When K3AlO3 in No. 12 is calculated with GW (G0W0@r²SCAN), the computed band gap E_g is 5.8 eV. When Gd7Cu16WO32 in C2 is calculated with r²SCAN+U, the ΔH_f is -1.8 eV per atom. We ran r²SCAN0 on Ba7Ca16BeBr48 in No. 157 and found that its ΔH_f is -2.4 eV per atom. We ran r²SCAN on La4ThO5Te3 in No. 129 and found that its bulk modulus is 62 GPa. We ran r²SCAN+rVV10 on CaMo3S4 in No. 2 and found that its bulk modulus is 84 GPa. When orthorhombic perovskite SmScO3 is calculated with r²SCAN (remark: 4f moments left out), the net magnetic moment μ is 0.0 μB per atom. When Hf3TaC4 in No. 221 is calculated with r²SCAN, the atomic volume is 12 Å^3/atom. When O-site F (F_O) in Sc2Si2O7 in No. 92 is calculated with the study of a defect in HSE06 (with r²SCAN's lattice and size correction), the E_C − E_D (HSE06) is 1.12 eV, the defect acceptor charge transition level (CTL) relative to E_V from the HSE06 hybrid functional is 5.45 eV and the ionisation energy of the defect's deepest level with respect to the nearer band edge (HSE06) is 1.12 eV. When CaBeSi2S6 in No. 1 is calculated with r²SCAN+rVV10, the bulk modulus is 36 GPa. When Sc2Ni21B6 in No. 225 is calculated with r²SCAN, the crystal density is 8.04 g/cm3, the E_hull (compound itself excluded from the hull) is -12 meV atom⁻¹, the cohesive energy E_c is 5.29 eV per atom and the density of states at the Fermi level is 0.51 per eV per atom. When Sm2Te3O12 in No. 164 is calculated with r²SCAN, the ΔH_f is -1.9 eV per atom. When Ag2GeO3 in I4/m is calculated with r²SCAN, the shear elastic modulus is 14 GPa and the modulus of elasticity in tension is 37 GPa. We ran r²SCAN on FeSi22O44(AsO4) in No. 1 and found that its bulk modulus is 38 GPa. When P2O3 in No. 4 is calculated with the study of doping limits (r²SCAN+rVV10, against HSE06's band edges), the lowest Fermi level attainable by p-type doping, referenced to the VBM is -0.92 eV. We ran GGA-PBEsol on ReSi in No. 198 and found that its ΔH_f is -0.4 eV per atom. As measured, ReSi (P213) has a formation enthalpy of -10.2 kcal/mol (cubic). When MgB2C2 in No. 17 is calculated with GGA-PBEsol, the bulk modulus is 161 GPa.